Simulation summary

## Ta2O5 glass, reaction Ta-O + HCl → Ta-Cl + H-O of one molecule with one Ta-O bond, product state for one 1.89 Å Ta–O bond chosen for a low-energy transition state, attacked Ta bonded to 5 O, leaving O bonded to 2 Ta with a bond angle of 160°
r2SCAN+rVV10 results
remark: a learned potential made the glass; the attacked bond doesn't fully break
Bader charge of the attacked Ta: 2.92 e
Bader charge of the leaving O: -1.26 e
Bader charge of the molecule's Cl: -0.63 e
Bader charge of the transferred H: 0.65 e